Simulation summary

Task: estimate the DFT (r2SCAN) result for interstitial Zn in InAl3As4 (P-43m) (an ordered alloy).
Answer: minimum Zn–Al interatomic distance in charge state 0 2.57 Å